Formula & Space group & Case & Theory & Remark & Result \\
\hline
RhCs$_4$O$_4$ & I4/m & - & PBEsol & not the ground state & maximum local spin moment 1.367 Bohr magnetons \\
CuB2C8N8 & C2/m & - & rVV10 & - & maximum local spin moment 0.699 Bohr magnetons \\
Fe$_2$CsS$_3$ & C2/m & - & r2SCAN & - & maximum local spin moment 2.779 Bohr magnetons \\
V$_2$CaO$_5$ & Pmmn & - & r²SCAN+rVV10 & - & maximum local spin moment 0.767 Bohr magnetons \\
FeScRbCl$_6$ & P312 & - & PBEsol & - & maximum local spin moment 3.386 Bohr magnetons \\
rhombohedral HoOF & - & - & PBEsol+SOC & - & maximum local spin moment 3.739 Bohr magnetons; largest orbital moment magnitude on any atom 3.515 Bohr magnetons \\
CoSnMgF$_6$ & P312 & - & HSE06 & - & maximum local spin moment 2.736 Bohr magnetons \\
Fe$_2$CaBa$_3$O$_9$ & P$\bar{3}$m1 & - & vdW-DF-C09 & - & maximum local spin moment 2.241 Bohr magnetons \\
V$_2$NiO$_6$ & C2/c & - & r²SCAN+rVV10 & - & maximum local spin moment 1.682 Bohr magnetons \\
TlGdTe$_2$ & R$\bar{3}$m & - & HSE06 & - & maximum local spin moment 6.886 Bohr magnetons \\
MnTlLi$_2$Br$_6$ & P$\bar{1}$ & (100) surface plane, 5.2 Å thin film & r2SCAN & - & maximum local spin moment 3.923 Bohr magnetons \\
FrNaH2 & P4/nmm & neutral H interstitial, 32-atom cell & PBEsol+SOC & doubtful: differences from other cells or methods may come from unequal k-meshes, smearings or other settings & maximum local spin moment 0.248 Bohr magnetons \\